BeO [F-43m] by HISS -> computed E_gap 9.72 eV; vs lab value: BeO (adamantine): band gap = 10.5 eV (300 K)
NbPtSi [Pnma], (010) surface, 3.8 Å film by DFT-r2SCAN -> N(E) within ~0.2 eV of EF 0.666 states/eV per atom
Cu3AsS4 [I-42m], oxygen incorporated on the sulfur sublattice (O_S), 1-in-16 replacement by DFT-r2SCAN (remark: doubtful: the average over energy may be far from the value at the Fermi level itself, and can even change the other way) -> N(E) within ~0.4 eV of EF 0.167 states/eV per atom
Bi5SbS4Te5 [Cm] by rVV10 -> CBM effective mass 0.14 m₀